Calculated properties

[HSE06 on r2SCAN geometries] amorphous indium zinc oxide with an atomic In:Zn ratio of 2:1, Zn atom (bonded to 4 O; 3.67 Å from the defect) at an O vacancy holding two H (charge 0; as two H on metals; the missing O was bonded to 3 In and 1 Zn; nearest metals In at 2.0 Å, In at 2.1 Å, In at 2.4 Å, Zn at 2.7 Å and In at 3.3 Å) (remark: such values missed their lab check; a learned potential made the glass): nuclear quadrupole coupling constant C_Q of ⁶⁷Zn = 23.9 MHz
[r²SCAN] ZrN [Fm-3m], in compression along [100], other stresses relaxed: lowest vibrational frequency of a small supercell strained 8% in compression (rigid translations removed, imaginary shown as negative) = 3.51 THz, lowest vibrational frequency of a small supercell strained 12% in compression (rigid translations removed, imaginary shown as negative) = 0.97 THz